First-principles data

Ti2Ni3Pd3 [P63/mmc], (10-11) surface, no spin | r2SCAN | surface energy 2.1 J m⁻²